First-principles data

| Crystal | Space group | Method | net magnetic moment μ [Bohr magnetons per atom] | measured |
|---|---|---|---|---|
| ZnCaSbH | P4/nmm, no. 129 | r2SCAN+rVV10 | 0.00 | - |
| Mn12Ge5 | I4/m, no. 87 | r2SCAN | 0.87 | - |
| Ni7Mg2 | C2/m, no. 12 | r2SCAN | 0.35 | - |
| Na2MgSiO4 | Pc | r2SCAN | 0.00 | - |
| PaN | Fm-3m | r2SCAN | 0.00 | - |
| SnBeAg2Se4 | I-4, no. 82 | r2SCAN | 0.00 | - |
| SrAg10Al2 | Immm | r2SCAN | 0.00 | - |
| InLiAs2O7 | C2, no. 5 | r2SCAN | 0.00 | - |
| YNi3ZnB | P6/mmm | r2SCAN | 0.00 | - |
| Sn4CaTe5 | R-3m, no. 166 | r2SCAN+rVV10 | 0.00 | - |
| InNa2Cl5 | Cmcm, no. 63 | r2SCAN+rVV10 | 0.00 | - |
| C14 Laves phase Fe2Zr | - | r2SCAN | 1.22 | Fe2Zr (C15, Fd-3m): saturation moment per atom 1.07 μB |
| zirconium selenite | P2_1/c, no. 14 | r2SCAN | 0.00 | - |
| AlCo4Fe | C2/m, no. 12 | r2SCAN | 1.61 | - |
| L21 AlTiFe2 | - | r2SCAN | 0.29 | AlTiFe2 (phase not stated): saturation moment per atom 0.0275 μB (4.2 K) |
| pyrochlore bismuth zirconate | - | HSE06 | 0.00 | - |